- NaGe<sub>2</sub>N<sub>3</sub> in Cmc2<sub>1</sub>: r2SCAN+rVV10 formation energy -0.40 eV atom⁻¹
- Fe<sub>6</sub>Sn<sub>23</sub>(111) in Fm-3m: r2SCAN meta-GGA r2SCAN E<sub>ads</sub>(CO<sub>2</sub>, molecular) -0.08 eV
- Ag<sub>4</sub>In<sub>3</sub>Al(SeO<sub>4</sub>)<sub>8</sub> in C2/m: r2SCANh bandgap calculated with spin–orbit coupling (SOC) 2.67 eV, D<sub>calc</sub> 4.75 g/cm3, E<sub>compound</sub> − E<sub>competing</sub> phases 7 meV atom⁻¹
- Cr<sub>3</sub>Ir<sub>7</sub> in C2/m: r2SCAN meta-GGA (remark: 69% if the elements aren't told apart) Wulff area fraction of the main facet family 38 %